r2SCAN with HSE06's shift predicts that amorphous Hf53Sc47 oxide (remark: a learned potential made the glass) has a theoretical optical band gap (Tauc) of 5.43 eV and an index of refraction (n) for 633 nm light of 2.086. r2SCAN predicts that melt-quenched amorphous SiO₂–Al₂O₃–La₂O₃ (71.8 mol% SiO₂, 17.9 mol% Al₂O₃, 10.3 mol% La₂O₃) (remark: a learned potential made the glass) has a per-atom formation energy of -3.107 eV atom⁻¹. r2SCAN with HSE06's shift gives amorphous In71W16Mg13 oxide (remark: a learned potential made the glass) a theoretical optical band gap (Tauc) of 3.26 eV and an index of refraction (n) for 633 nm light of 2.065. r2SCAN with HSE06's shift predicts that melt-quenched amorphous Si₂₄Te₄₅Se₈S₂₃ (at.%) (remark: a learned potential made the glass; this method failed a lab check: Tauc gap, between like materials) has a theoretical optical band gap (Tauc) of 1.14 eV. r2SCAN with HSE06's shift predicts that melt-quenched amorphous In₂O₃–SiO₂ (81.8 mol% In₂O₃, 18.2 mol% SiO₂) (remark: a learned potential made the glass) has an index of refraction (n) for 633 nm light of 2.081. r2SCAN with HSE06's shift gives melt-quenched amorphous ZnO–GeO₂–Ga₂O₃ (72.8 mol% ZnO, 18.5 mol% GeO₂, 8.7 mol% Ga₂O₃) (remark: a learned potential made the glass) an index of refraction (n) for 633 nm light of 1.946. r2SCAN+rVV10 predicts that amorphous Hf59Y35Ti6 oxide (remark: a learned potential made the glass) has a mass density ρ_m of 7.718 g cm⁻³, an E of 142 GPa, a cation coordination number (mean) of 6.36, a mean bond distance of 2.172 angstrom and an energy of formation ΔE_f of -3.77 eV atom⁻¹. r2SCAN with HSE06's shift predicts that melt-quenched amorphous Ta₂O₅–TiO₂–HfO₂ (62.6 mol% Ta₂O₅, 27.6 mol% TiO₂, 9.8 mol% HfO₂) (remark: a learned potential made the glass) has a theoretical optical band gap (Tauc) of 4.48 eV and an index of refraction (n) for 633 nm light of 2.116. r2SCAN gives amorphous La63Si37 oxide (remark: a learned potential made the glass) a theoretical bandgap with tail states of 4.30 eV. r2SCAN+rVV10 gives melt-quenched amorphous SiO₂–La₂O₃ (76.5 mol% SiO₂, 23.5 mol% La₂O₃) (remark: a learned potential made the glass) a mass density ρ_m of 4.139 g cm⁻³, an E of 75.7 GPa, a cation coordination number (mean) of 5.27, a mean bond distance of 2.097 angstrom and an energy of formation ΔE_f of -3.31 eV atom⁻¹. r2SCAN+rVV10 gives melt-quenched amorphous Nb₂O₅–Ga₂O₃–TiO₂ (46.5 mol% Nb₂O₅, 28.9 mol% Ga₂O₃, 24.6 mol% TiO₂) (remark: a learned potential made the glass) a mass density ρ_m of 4.462 g cm⁻³, an E of 78.7 GPa, a cation coordination number (mean) of 5.23, a mean bond distance of 1.932 angstrom and an energy of formation ΔE_f of -2.66 eV atom⁻¹. r2SCAN with HSE06's shift predicts that amorphous silicon aluminum magnesium boron oxynitride (Al/(Si+Al+Mg+B) = 0.15, Mg/(Si+Al+Mg+B) = 0.13, B/(Si+Al+Mg+B) = 0.11, N/(N+O) = 0.61) (remark: a learned potential made the glass) has a theoretical optical band gap (Tauc) of 4.96 eV and an index of refraction (n) for 633 nm light of 1.831.